CuIr [R-3m] by revTPSS (remark: doubtful: it includes the strain energy of another functional's geometry) -> total energy with respect to the P-1 structure -398.3 meV atom⁻¹
Al2SiO5 [Cmcm] by SevenNet-l3i5 (machine-learned potential) -> total energy with respect to the P-1 structure 91.54 meV atom⁻¹
AlCu [Pm-3m] by PET-MAD-S 1.6 (machine-learned potential) -> total energy with respect to the P-1 structure 44.58 meV atom⁻¹
Ba2LaRuO6 [R-3] by LDA (remark: doubtful: it includes the strain energy of another functional's geometry) -> total energy with respect to the P-1 structure 0.14 meV atom⁻¹